{"formula": "TeSO4", "sg": "Ima2", "xc": "r²SCAN + spin-orbit coupling", "valence spin splitting [meV]": 10, "conduction spin splitting [meV]": 160}
{"formula": "monoclinic Rb2SnF8", "sg": "C2/m", "xc": "r²SCAN + spin-orbit coupling", "valence spin splitting [meV]": 0.00, "valence spin splitting coefficient α [eV Å]": 0.00, "conduction spin splitting [meV]": 0.00, "conduction spin splitting coefficient α [eV Å]": 0.00}
{"formula": "orthorhombic YCuO3", "sg": "Pnma", "xc": "r²SCAN + spin-orbit coupling", "valence spin splitting [meV]": 0.00, "valence spin splitting coefficient α [eV Å]": 0.00, "conduction spin splitting [meV]": 0.00, "conduction spin splitting coefficient α [eV Å]": 0.00}
{"formula": "monoclinic Cs2Li2CeSe4", "sg": "C2/m", "xc": "r²SCAN + spin-orbit coupling", "valence spin splitting [meV]": 0.00, "valence spin splitting coefficient α [eV Å]": 0.00, "conduction spin splitting [meV]": 0.00, "conduction spin splitting coefficient α [eV Å]": 0.00}
{"formula": "NaAgZrSe3", "sg": "P21/m", "xc": "r²SCAN + spin-orbit coupling", "valence spin splitting [meV]": 0.00, "valence spin splitting coefficient α [eV Å]": 0.00, "conduction spin splitting [meV]": 0.00, "conduction spin splitting coefficient α [eV Å]": 0.00}
{"formula": "tetragonal niobium oxide trifluoride (NbOF3)", "sg": "P-421m", "xc": "r²SCAN + spin-orbit coupling", "valence spin splitting [meV]": 0.00, "conduction spin splitting [meV]": 0.00}
{"formula": "orthorhombic KLiY2Se4", "sg": "Cmcm", "xc": "r²SCAN + spin-orbit coupling", "valence spin splitting [meV]": 0.00, "valence spin splitting coefficient α [eV Å]": 0.00, "conduction spin splitting [meV]": 0.00, "conduction spin splitting coefficient α [eV Å]": 0.00}
{"formula": "monoclinic C12H10N2PtS2", "sg": "C2/c", "xc": "r²SCAN + spin-orbit coupling", "valence spin splitting [meV]": 0.00, "valence spin splitting coefficient α [eV Å]": 0.00, "conduction spin splitting [meV]": 0.00, "conduction spin splitting coefficient α [eV Å]": 0.00}
{"formula": "monoclinic AgInAs2O7", "sg": "C2/c", "xc": "r²SCAN + spin-orbit coupling", "valence spin splitting [meV]": 0.00, "valence spin splitting coefficient α [eV Å]": 0.00, "conduction spin splitting [meV]": 0.00, "conduction spin splitting coefficient α [eV Å]": 0.00}
{"formula": "monoclinic Rb2CeUN4", "sg": "P2/m", "xc": "r²SCAN + spin-orbit coupling", "valence spin splitting [meV]": 0.00, "valence spin splitting coefficient α [eV Å]": 0.00, "conduction spin splitting [meV]": 0.00, "conduction spin splitting coefficient α [eV Å]": 0.00}
{"formula": "rhombohedral Sr14Sn3P12", "sg": "R3", "xc": "r²SCAN + spin-orbit coupling", "valence spin splitting [meV]": 3, "conduction spin splitting [meV]": 1}
{"formula": "tetragonal Rb2BrF", "sg": "P4/nmm", "xc": "r²SCAN + spin-orbit coupling", "valence spin splitting [meV]": 0.00, "valence spin splitting coefficient α [eV Å]": 0.00, "conduction spin splitting [meV]": 0.00, "conduction spin splitting coefficient α [eV Å]": 0.00}